First-principles data

* arsenopyrite-type AsRuS: r²SCAN theoretical smallest valence-to-conduction band gap at the same k-point 1.349 eV
* trigonal GaN3Sc2 [P3m1], keeping the In2GaN3 lattice: PBEsol theoretical smallest valence-to-conduction band gap at the same k-point 2.096 eV